First-principles data

* Pt2CuIn4 [R-3m], (11-20) surface, 4.3 Å film: r2SCAN work function 4.25 eV